{"formula": "ordered Ba0.2Ca0.8Te", "sg": "C2/m", "xc": "DFT-HSE06", "formation energy [eV/atom]": -1.86}
{"formula": "U2PtC2", "sg": "I4/mmm", "case": "(110) surface, film 9.8 angstroms in thickness", "xc": "DFT (LDA)", "density of states within about 0.2 eV of the Fermi level [states/eV per atom]": 2.032, "spin polarisation near the Fermi level [%]": 66.58, "largest spin moment on one atom [μB]": 1.102}
{"formula": "Sc10Sb3As3", "sg": "P-62m", "case": "neutral Sc-on-Sb antisite, 32-atom cell", "xc": "DFT (LDA)", "density of states within about 0.4 eV of the Fermi level [states/eV per atom]": 0.964}
{"formula": "TaSe4", "sg": "P4/mcc", "case": "(110) surface, 12.5 Å film", "xc": "DFT-PBEsol", "surface energy [J/m2]": 0.18}
{"formula": "Ti3Nb3Pt2", "sg": "R32", "xc": "SOGGA", "formation energy [eV/atom]": -0.60}
{"formula": "LiF2H", "sg": "R-3m", "case": "neutral F vacancy, 32-atom cell, from the pure elements", "xc": "DFT-PBEsol", "formation energy [eV]": 6.49}
{"formula": "Sc2BiO", "sg": "P4/nmm", "case": "(001) surface, film 8.3 angstroms in thickness", "xc": "DFT (LDA)", "work function [eV]": 3.53}
{"formula": "Sr2AlNbO6", "sg": "I4/m", "case": "neutral Al vacancy, 40-atom cell", "xc": "DD-r2SCANH", "remark": "doubtful", "net spin moment of the cell [μB]": 1}